DFT results

Task: estimate the LAK on r²SCAN geometries result for a Zn atom (bonded to 4 O; 3.61 Å from the defect) at an O vacancy (charge +2; the missing O was bonded to 1 In and 2 Ga; nearest metals Ga at 1.9 Å, Ga at 2.2 Å, In at 2.3 Å, Zn at 2.8 Å and Zn at 2.9 Å) in InGaZnO4 (amorphous) (remark: such values missed their lab check; a learned potential made the glass).
Answer: quadrupole coupling C_Q of ⁶⁷Zn 23.9 MHz